Calculated properties

TaPtS2Se2 in #12; DFT (LDA); volume 19.9 Å³/atom
Na6SiWO8 in #3, -1% (100) biaxial strain; DFT-PBEsol; volume 11.5 Å³/atom
ordered Cd0.25Zn0.75O in #8, under uniaxial strain of +1% in the [100] direction; DFT-PBE; volume 13.5 Å³/atom
VSi in #225; SevenNet-0 (machine-learned potential); volume 14.7 Å³/atom